Calculated properties

Crystal; Symmetry; System; Theory; Remark; Result
amorphous SiO₂ surface with 4.1 OH groups per square nanometer; -; "reaction (O)2Si(SiCl3)Cl* + H2O → (O)2Si(SiCl3)(OH)* + HCl (co-reactant's ligand exchange; following O-H* + Si2Cl6 → O-Si(SiCl3)Cl2* + HCl and then O-H* + O-Si(SiCl3)Cl2* → (O)2Si(SiCl3)Cl* + HCl; the grafted Si is bonded to two O of the surface; SiCl3 = trichlorosilyl), computational cell spanning 1.45 nm^2"; HSE06-D3(BJ)//r2SCAN+rVV10; one patch of a glass that a learned potential made; "calculated electronic gap of the thin slab model with its surface states prior to the reaction step 6.47 eV; highest occupied level of the slab relative to the vacuum level before the reaction -8.29 eV; lowest unoccupied eigenvalue of the slab prior to the step (E_vac = 0) -1.82 eV; calculated band gap Eg of the thin slab with surface states at the transition-state geometry 5.61 eV; calculated band gap of the thin slab after the reaction step (surface states included, any gas-phase product removed) 6.30 eV; highest occupied level of the slab relative to the vacuum level after the reaction and removal of any gaseous product -8.26 eV"
the aqueous cleavage of the Ge-Si bond of GeH2(OH)-SiH3 (a cluster model of SiGe) by F⁻ with NH4⁺; -; 3 further explicit waters, etchant at 1 mol/L, its parts already together, associative path; ωB97M-V/C-PCM//B3LYP-D4; "this method missed its lab check; the change with temperature is unreliable; ωB97M-V's barriers for Ge and SiGe are far above those from measured etch rates"; lg(k/s⁻¹) per bond from Eyring theory at 80 °C and c(preassociated etchant) = 1 mol/L -8.8
amorphous In-Ga-Zn oxide (In:Ga:Zn = 1:3:2); -; "O atom (of a hydroxyl; neighbours Ga at 1.87 Å (which has 4 O), In at 2.20 Å (5 O); H at 0.975 Å; 0.97 Å from the defect) at interstitial H (charge +1; as a hydroxyl; nearest metals Ga at 2.4 Å, In at 2.6 Å, Ga at 2.7 Å, Zn at 2.9 Å and Ga at 3.2 Å), 1 eV broadening, energy scale calibrated to ZnO's measured peak"; r2SCAN with half a core hole; "not checked against measurements; a learned potential made the glass"; "O K-edge absorption cross section at the 1st of 3 peaks 1.37 Mb; O K-edge XAS intensity at the top of peak 2 of 3 (as a cross section) 1.13 Mb; peak absorption cross section σ_peak at the oxygen K edge (3rd peak out of 3) 0.55 Mb"
hydroxyl-covered (0001) face of alpha-Al₂O₃ with 15.3 bridged OH groups/nm²; -; "band of the Al-O stretch of OH bonded to two Al (mixed with the bend of OH bonded to two Al; one mode per cell) at the reacting site after the step O-H* + SiPh(OMe)3 → O-SiPh(OMe)2* + MeOH, slab model with a cell area of 1.4 nm²"; r2SCAN+rVV10; "the product may have lower forms; less sure, as it couples to atoms that were held"; band composition (share of the assigned motion) 64 %
m-O₂Zr; -; Ge dopant on a Zr site complexed with a Ga dopant on a Zr site (Ge_Zr–Ga_Zr), charge -3, atom: Ga with 6 O at 1.93 to 2.31 Å, part of the defect; PBEsol ΔSCF on r2SCAN geometries; such values missed their lab check, which had only other elements; Ga 2p core-level shift with respect to Ga_Zr in the -1 charge state -0.43 eV
NZr; Fm-3m; interstitial He diffusion, He partial pressure 1 bar, ideal dilute solution model, compounds not considered; r2SCAN+rVV10 + harmonic transition-state theory on rescaled r2SCAN geometries and vibrations; not checked against measurements; "log10 P (permeability in atoms/m/s, T = 100 °C) -53.1; log10 P (permeability in atoms/m/s, T = 400 °C) -22.2; log10 P (permeability in atoms/m/s, T = 800 °C) -7.9"
AlN; -; Li dopant on an Al site complexed with a Ga dopant on an Al site (Li_Al–Ga_Al), charge 0, spin 1, about Cs symmetry, nucleus: Li with 4 N at 1.90 to 2.27 Å, part of the defect, 2.21 Å from the atom with the most spin; HSE; -; "contact hyperfine coupling to the lithium-7 nucleus -7.91 MHz; lithium-7 axial hyperfine parameter (A∥ − a_iso)/2 -1.52 MHz; e²qQ/h for ⁷Li 0.43 MHz; EFG asymmetry parameter η 0.38; integrated spin magnetization in the atom's Voronoi volume 0.062 electrons; spin-up minus spin-down s occupation in the atom's PAW sphere -0.002 electrons"
gaseous TiCl2I; -; name: dichloroiodotitanium; binary-encounter-Bethe (BEB) theory on G0W0 levels//ωB97X-D3(BJ); not checked against measurements; "peak value of the total electron ionisation cross-section Q_ion 15.5 Å²; electron ionization (EI) cross-section peak energy 64 eV"
reaction Ti(CH3)2Cp2* → Ti(CH2)(CH3)Cp2* + H* on Si/Ti-terminated Ti5Si3(0001); -; -; harmonic transition-state theory on r2SCAN+rVV10//rev-vdW-DF2; "the same calculation in rev-vdW-DF2 missed its lab check on barriers; a bond is so stretched that an adsorbate may be little more than its pieces; run without spin, with rev-vdW-DF2's change with spin added; the program warned about an electronic state; an adsorbate's ring lies on the surface, and has nearly left its metal; only an estimate, as no saddle converged"; log10 of the backward rate constant in site⁻¹ s⁻¹ at 300 °C and unit coverages -9.1
MoOCl3 adsorbed on Mo(110) precovered with 10.7 Si per nm²; -; 1.12 nm² cell; rev-vdW-DF2; "this method missed its lab check on clean surfaces; the surface itself rearranges; an adsorbed state may be short-lived; it may split as it lands"; E_ads − E_ads(clean surface), positive if weaker 2.98 eV
Ge; -; interstitial Co (Coᵢ), at the measured lattice, charge +1, spin 1, about Td symmetry, nucleus: Ge with 4 Ge at 2.45 Å, 4.69 Å from the atom with the most spin, mean of 12 alike; DD-PBE0 on HSE06 geometries; the isotropic part lacks core polarization; "isotropic ⁷³Ge hyperfine constant -1.99 MHz; b(⁷³Ge) (hyperfine tensor with A∥ = a + 2b) -0.27 MHz"
amorphous hydrogenated silicon carbide (a-SiC:H) containing 42 at.% hydrogen (Si₄₀C₄₄H₆₀ model); -; reaction Si-C + HBr → Si-Br + H-C of one molecule with one Si-C bond, single typical site, bond length 1.88 Å, first shell of target Si: 4 C, of leaving C: 2 H and 2 Si, angles to the bond at C: 107°, 108°, 111°; r2SCAN+rVV10; "this method missed its lab check on reaction energies; the glass is a bond-switching model"; "reaction Gibbs energy at 25 °C and 1 bar partial pressure of each gas 2.04 eV; reaction Gibbs energy at 400 °C and 1 bar partial pressure of each gas 2.65 eV; reaction Gibbs energy at 900 °C and 1 bar partial pressure of each gas 3.44 eV"